Calculated properties

Cr2Rh3Zn (P4/mmm), (101) surface, 8.5 Å film
functional: PBEsol
avg. NN distance rNN: 2.509 angstrom
distance between the top and bottom atomic planes of the slab: 7.386 angstrom
smallest interatomic separation: 2.377 angstrom